First-principles data

scheelite SrWO4 [I41/a], +4.5% shear strain between [001] and [100]
functional: M05
theoretical band gap: 7.16 eV